hcp Er by HSEsol (remark: 4f moments left out) → μ_spin(Er) 0.35 μ_B [lab value: ordered moment = 9 μB (hcp, for Er, neutron diffraction)]